Nb$_{4}$FeGe$_{3}$ in No. 140 by r2SCAN => magnetization 0.26 T, electron spin polarisation at ε$_{F}$ -23 %
YCr4Fe8 in I4/mmm by r2SCAN => magnetization 1.07 T, electron spin polarisation at ε$_{F}$ 19 %
NpMo$_{2}$O$_{6}$ in No. 136 by r²SCAN+U => magnetization 0.71 T, electron spin polarisation at ε$_{F}$ 100 %
AuRhF$_{6}$ in No. 148 by r2SCAN => magnetization 0.22 T
Na4CrNp3N8 in C2/m by r2SCAN => magnetization 0.37 T, electron spin polarisation at ε$_{F}$ 100 %
Ni$_{5}$SnB in No. 123 by r2SCAN => magnetization 0.053 T, electron spin polarisation at ε$_{F}$ -31 %
PaHCl in No. 166 by r²SCAN+rVV10 => magnetization 0.21 T, electron spin polarisation at ε$_{F}$ 65 %
CoRu3 in P-6m2 by r2SCAN => magnetization 0.37 T, electron spin polarisation at ε$_{F}$ -15 %
CsPu(AsO4)2 in P-3 by r2SCAN => magnetization 0.16 T
Y$_{2}$Mn$_{2}$B$_{2}$C in No. 12 by r2SCAN => magnetization 0.41 T, electron spin polarisation at ε$_{F}$ -1 %
NiRh$_{4}$Pt$_{3}$ in No. 139 by r2SCAN => magnetization 0.41 T, electron spin polarisation at ε$_{F}$ -9 %
Ti$_{4}$SnS$_{8}$ in No. 166 by r2SCAN => magnetization 0.049 T, electron spin polarisation at ε$_{F}$ 26 %
Tl$_{3}$Sc$_{2}$VSe$_{6}$ in No. 12 by r²SCAN+rVV10 => magnetization 0.080 T, electron spin polarisation at ε$_{F}$ 76 %
K$_{3}$NaU$_{3}$S$_{8}$ in No. 166 by r²SCAN+rVV10 => magnetization 0.17 T
Fe$_{5}$NiSi$_{2}$ in No. 115 by r2SCAN => magnetization 1.54 T, electron spin polarisation at ε$_{F}$ -37 %
TlNiMnSe3 in P21/m by r2SCAN => magnetization 0.19 T, electron spin polarisation at ε$_{F}$ 69 %